## a-In–Ga–Zn–O with cation ratio In:Ga:Zn = 2:1:1, O atom (bonded to 3 In and 1 Ga; 2.46 Å from the defect) at interstitial H (charge +1; as a hydroxyl; nearest metals Zn at 2.4 Å, Ga at 2.5 Å, In at 2.6 Å, In at 2.7 Å and In at 2.7 Å)
r²SCAN results
remark: not checked against measurements; a learned potential made the glass; without the cell's charged background, about 0.2 eV higher per unit of positive charge; with the core hole its sign may differ
initial-state oxygen 1s core-electron binding energy minus its mean value in the film without defects: -0.03 eV
O 1s binding energy shift in the initial-state approximation, relative to the same atom without the defect: 0.16 eV

## fluorine interstitial (F_i) in amorphous In-Ga oxide with In:Ga = 1:2, charge -1, as a fluoride ion, with F bonded to Ga at 1.87 Å
r²SCAN results
remark: a learned potential made the glass
wavenumber of the highest harmonic normal mode of the defect in a frozen host: 456 cm-1
Bader charge of that F: -0.80 e

## gas-phase dissociative ionization e⁻ + AsMe2(SMe) → AsMe(SMe)⁺ + CH3 + 2 e⁻
ωB97M-V//ωB97X-D3(BJ) results
remark: not checked against measurements
0 K thermochemical limit for the reaction: 9.68 eV

## unsupported (-111) nanosheet comprising 5 cationic layers of m-HfO2 (P21/c), substitutional NH on O sites, 2 per side per 44 Å² cell
r²SCAN+rVV10 results
remark: not checked against measurements
surface stress component parallel to the 6.69 Å lattice vector (positive = tensile): 3.40 N/m
surface stress σ_s perpendicular to the 6.69 Å cell vector (negative if compressive): 2.77 N/m
magnitude of the shear component of the surface stress along the 6.69 Å axis: 0.08 N/m

## Mo3 cluster adsorbed on clean ZrN(100), most favorable lying-down configuration
r²SCAN+rVV10 results
smallest Mo-Mo separation within the cluster: 2.37 Å
shortest distance to a surface N atom: 2.04 Å
total Bader charge of the cluster: -0.51 e
cluster-projected net spin moment, Hirshfeld scheme: 1.1 μ_B
cluster–substrate binding energy excluding the relaxation of the detached cluster (positive = bound): 7.15 eV

## InGaZnO4 in the amorphous phase, O atom (bonded to 2 Ga and 1 Zn; 2.94 Å from the defect) at an O vacancy (charge 0; the missing O was bonded to 2 In and 1 Ga; nearest metals In at 1.9 Å, In at 1.9 Å, Ga at 3.0 Å, In at 3.1 Å and Ga at 3.5 Å)
HSE06 on r²SCAN geometries results
remark: such values missed their lab check; a learned potential made the glass; the sign means little, as η is near 1
¹⁷O quadrupole coupling C_Q (eQV_zz/h): -3.05 MHz

## gas-phase dissociation HNEt2 → NHEt + C2H5, parent molecule: diethylamine
ωB97M-V//ωB97X-D3(BJ) results
remark: not checked against measurements
BDE at 0 K: 3.44 eV

## hcp zinc metal
PBEsol + Boltzmann transport with electron-phonon scattering results
ρ_a(295 K), phonon-limited: 5.21 μΩ-cm
phonon-limited electrical resistivity along c at 295 K: 5.88 μΩ-cm
electron-phonon resistivity ρ_e-ph at 295 K (inverse of the orientationally averaged conductivity): 5.41 μΩ-cm
λ_mfp at 295 K, from ρλ/ρ_e-ph: 17.4 nm

## aqueous reaction of water with the SiGe model cluster GeH2(SiH3)-SiH3 that breaks the Ge–Si bond, +3 explicit H2O, pure H2O, direct, no adduct
DLPNO-CCSD(T)/CBS//B3LYP-D4 plus ωB97M-V/SMD solvation results
remark: this method missed its lab check; in ωB97M-V/SMD it lies below a neighboring minimum, so is no barrier from that side
free energy of the second transition state (2 hydrogen transfers) with respect to the isolated reactants at 25 °C: 203.3 kJ mol⁻¹

## hexagonal molybdenum(IV) telluride, P in an interstitial position (P_i), under the most favourable growth conditions for the dopant, Δμ_P = -0.53 eV relative to the elemental phase
r²SCAN+rVV10 with HSE06 band edges results
remark: a lower state may be missing; not checked against measurements
defect formation energy of the +1 charge state for E_F at the valence band edge: 0.89 eV
defect formation energy of the -1 charge state for E_F at the valence band edge: 3.04 eV
E_form (E_F at midgap): 1.48 eV

## 6-atom Nb cluster on the Ru(0001) surface, most stable structure located, not reacted with the substrate
r²SCAN+rVV10 results
remark: this method missed its lab check; a larger cell may hold a lower, longer shape
−E_form per atom of the adsorbed cluster, relative to isolated adatoms (positive = stable): -0.20 eV
single-atom removal energy, referenced to an isolated adatom on the surface: -0.30 eV
excess energy per atom relative to the bulk metal: 0.09 eV
per-atom atomization energy of the supported cluster, to free atoms and the bare surface: 6.67 eV
energy required to break up into separate 4- and 2-atom clusters on the surface: -0.33 eV
energy required to break up into separate 3- and 3-atom clusters on the surface: -0.58 eV

## a-In–Ga–Zn–O with cation ratio In:Ga:Zn = 3:1:1, In atom (bonded to 6 O; 3.78 Å from the defect) at interstitial H (charge -1; as H on metal; nearest metals In at 1.8 Å, Ga at 1.8 Å, In at 3.1 Å, Ga at 3.1 Å and In at 3.4 Å)
HSE06 on r²SCAN geometries results
remark: such values missed their lab check, which had only other elements; a learned potential made the glass; usually not the lowest form at this charge
¹¹⁵In nuclear quadrupole coupling constant (C_Q): -195 MHz

## bare TiN(100) surface, reaction pyridine → C5H4N* + H* (by C-H scission, with the H going to the surface's N), cell footprint 1.16 nm², gas pressure set to 10 Pa
transition-state theory on optB88-vdW//r²SCAN+rVV10 results
remark: r2SCAN+rVV10 missed its lab check on sticking probabilities; its electronic state is in doubt; with estimated vibrations
log10 of the rate constant from the adsorbed state in s⁻¹ at 250 °C: 3.2

## organosilicate glass (SiCOH) with CH2 as a quarter of its bridges (modelled as Si32C16O48H32), one Ar atom, at one cell's lowest site, centred 2.8 Å from the nearest atom of the undisturbed glass, closest contact Ar to H 2.83 Å, at rest
r²SCAN+rVV10 results
remark: the glass is a bond-switching model
Bader charge on Ar: 0.00 e
maximum displacement d_max of any glass atom: 0.04 Å
energy cost of deforming the glass: 0.00 eV

## Si dangling bond with three Si back-bonds in the near-interface region of Si(001) covered by Al2O3, 0.9 Å into the Si from interface 1, the upper (001) face of Si against Al2O3, Fermi level at the VBM of Si, against H2 molecules
r²SCAN results
remark: one site in one model; not checked against measurements
E_f from the H-passivated site, q = +1: 1.02 eV
E_f from the H-passivated site, q = 0: 0.82 eV
E_f from the H-passivated site, q = -1: 1.20 eV

## nickel monosilicide (NiSi) (Pnma, #62), Ge incorporated on the Si sublattice (GeSi), element-rich limits at μ_i = μ_i(pure element) or where a vacancy formation energy reaches zero, other compounds neglected
r²SCAN results
remark: not checked against measurements
Ge impurity formation energy in the Ni-rich limit, referenced to bulk Ge: -0.43 eV
Ge impurity formation energy in the Si-rich limit, referenced to bulk Ge: 0.52 eV

## wurtzite AlN with Zn on 8.33% of the cation sites and Zr on 8.33% of the cation sites, stress-free, one quasi-random Al40Zn4Zr4N48 cell
r²SCAN+rVV10 results
mean Born effective charge of N, ⊥ c: -2.62 e
mean Born effective charge of nitrogen parallel to the c axis: -2.81 e

## monoclinic zirconium(IV) oxide (P2_1/c, #14), oxygen divacancy (VO–VO), charge +1, spin 1/2, on the O site with 4 Zr at a mean 2.21 Å and the O site with 3 Zr at a mean 2.09 Å, about C1 symmetry, nucleus: O with 4 Zr at 2.14 to 2.30 Å, 6.09 Å from the atom with the most spin
HSE06 results
isotropic ¹⁷O hyperfine constant A_iso: -12.3 MHz
electron–nuclear dipolar coupling constant T for ¹⁷O (A∥ = A_iso + 2T): -1.34 MHz
¹⁷O NQCC: -1.02 MHz
asymmetry parameter η: 0.46
Voronoi spin population of the atom: 0.010 electrons
N_s↑ − N_s↓ in the atom's PAW sphere: 0.001 electrons

## clean c-TaN(100) with a distorted structure, surface Ta atom (bonded to 5 N, and to Cl of the adsorbate; 0.7 Å below the adsorbate-free surface's top heavy atom; one of 2 alike) beside intact adsorbed MoO2Cl2, areal coverage of 0.65 per square nanometer
r²SCAN ΔSCF on r²SCAN+rVV10 geometries results
remark: its lab check passed, but had no case like this; the thin slab distorts; the surface is metastable, as it has a lower form; the slab is probably too thin, so it may be 0.4 eV off
ΔBE(Ta 4f7/2) vs. the substrate peak: 0.10 eV
Ta 4f7/2 initial-state shift vs. the substrate line: 0.00 eV
final-state contribution to the Ta 4f7/2 core-level shift relative to the substrate peak: 0.10 eV

## HNMe2 adsorbed on bare GaAs(110), coverage 0.74 × 10¹⁴ cm⁻², molecular state
RPBE-D3//r²SCAN+rVV10 results
remark: the same calculation in r2SCAN+rVV10 missed its lab check
ΔE_ads (negative means binding): -1.24 eV

## Ni(acac)2 on hydroxylated α-Al2O3(0001) (15.3 bridging OH/nm²), coverage 0.73 × 10¹⁴ cm⁻², molecular state
r²SCAN+rVV10 results
energy cost of deforming the surface to its adsorbed geometry: 0.10 eV
distortion energy of the adsorbate, E_dist,ads: 0.11 eV
interaction energy between the distorted adsorbate and distorted surface: -1.88 eV
nonlocal dispersion component of E_ads: -0.86 eV

## OH⁻-mediated Ge–O bond scission in the GeO2 model cluster GeCl3-OGeH3 in water, 3 added explicit waters, c(etchant) = 1 mol/L, along the associative path
ωB97M-V/C-PCM//B3LYP-D4 results
remark: this method missed its lab check; the change with temperature is unreliable
log₁₀(k_TST/s⁻¹) per bond (80 °C, [etchant] = 1 M): 4.7

## aqueous conversion of [La(C4H4O6)(H2O)7]⁺ (capped square antiprismatic, singlet, ligand bound by 2 carboxyl O, protonated at alcohol O ×2) to [La(C4H4O6)(H2O)6]⁺ (dodecahedral, singlet, ligand bound by 2 carboxyl O, protonated at alcohol O ×2), balanced by liquid water; ligand, in any protonation state: L-tartrate
LC-ωPBE-D3(BJ)/SMD//B3LYP-D4 with no outer waters results
remark: not checked against measurements
ΔG° at 25 °C: -11.3 kJ mol⁻¹

## polar orthorhombic (Pca21) HfO2 with Sr on 6.25% of the cation sites and compensating vacancies on 3.12% of the O sites, single-domain (001) epitaxial film at +2% in-plane biaxial strain, single Hf30Sr2O62 SQS, 1 ∥ long axis, 3 ∥ polarization defined relative to the fluorite phase
r²SCAN results
remark: not checked against measurements
C11: 182 GPa
C22: 320 GPa
C33: 327 GPa
C23: 90 GPa
C13: 49 GPa
C12: 44 GPa